Computed values

| crystal | system | functional | remark | infrared intensity (per cell, summed over both in-plane directions) [km/mol] |
|---|---|---|---|---|
| α-cristobalite SiO2(101) with 4.9 single silanols per nm² | band of the wag of CH2 bonded to two C (mixed with the twist of CH2 bonded to C and N; rock of CH2 bonded to C and N; the lower in wavenumber of 2 such; one mode per cell) at the reacting site after the step O-H* + SiMe3(NC4H8) → O-SiMe2(NC4H8)* + CH4, 1.6 nm² cell | DFT (PBEsol) | not checked against measurements; the product may have lower forms; rough, from few k-points | 8.4 |